DFT results

## CHF3 adsorbed on bare α-quartz SiO2(0001), closed by siloxane bridges, coverage 0.70 per nm², intact
r²SCAN+rVV10 results
minimum non-bonding separation of adsorbate H from surface O: 2.51 angstrom
largest Δr(C–F) upon adsorption: 0.005 angstrom
largest Δr(C–H) upon adsorption: -0.003 angstrom